DFT results

A selenium dopant on a sulfur site in PPdS [#60] (on 1 of 16 sublattice sites) was studied in r²SCAN+D3(BJ), where its a equals 13.38 Å, its lattice parameter b equals 5.688 Å, its c-axis length equals 5.704 Å, its ⟨dNN⟩ (dopant site, 3-fold coordination) equals 2.378 Å and its volumetric strain based on volume per atom equals 0.555 %.
Within DFT-r2SCAN, Sr3Zn3SiGe2 [R32] is found to have a cell volume per atom of 24.4 Å³ per atom.
An iron dopant on a zirconium site in SZr [#129] (on 1 of 16 sublattice sites) was studied in DFT-HSE06 (remark: doubtful: the cells may differ in a second way, such as a distortion that only some of them made, so their differences needn't come from the stated change), where its DOS within ~0.4 eV of EF equals 0.382 states/eV per atom.
A neutral N-on-S antisite in PbC2N2S2 [C2/c] (28-atom cell) was studied in DFT-r2SCAN, where its M_tot per cell equals 1 μ_B and its maximum spin magnetic moment on a single atom equals 0.275 μ_B.
A fluorine dopant on an oxygen site (next to 1 Cu and 1 Mo) in CuMoO₄-III [#2] (on 1 of 16 sublattice sites) was studied in optPBE-vdW (remark: not the ground state), where its M_tot per cell equals 2.999 μ_B and its maximum spin magnetic moment on a single atom equals 0.520 μ_B.
Within MACE-MPA-0 (machine-learned potential), a zinc dopant on an indium site (site 2 of 2) in AgAu₁₅In₄ [#123] (on 1 of 8 sublattice sites) is found to have a substitution energy of -0.03 eV.
Within PET-OMat-S (machine-learned potential), a zinc dopant on an indium site in InTi₂ [#139] (on 1 of 9 sublattice sites) is found to have a substitution energy of 0.14 eV.
Within r²SCAN+SOC, a neutral vacancy on the hafnium sublattice in CuHfMoTi [#99] (32-site supercell) is found to have a DOS within ~0.4 eV of EF of 0.887 states/eV per atom.
A neutral Ir vacancy in IrAlF6 [R-3] (32-atom cell, from the pure elements) was studied in DFT-HSE06 (remark: doubtful), where its formation energy equals 5.48 eV.
The (110) surface of FeZn2 [I4/mmm] (7.3 Å film) was studied in DFT-r2SCAN, where its average nearest-neighbor distance ⟨dNN⟩ equals 2.548 Å, its vertical distance between the film's topmost and bottommost nuclei equals 5.622 Å and its minimum interatomic distance equals 2.457 Å.
Within MACE-MPA-0 (machine-learned potential), the Co₃Pd(0001) surface [#194] (8.2 Å thin film) is found to have an E_surf of 1.83 J m⁻².
the CdNa₂STe(11-20) surface [#156] (11.4 Å thin film) was studied in DFT-r2SCAN, where its E_vac − E_VBM equals 4.92 eV.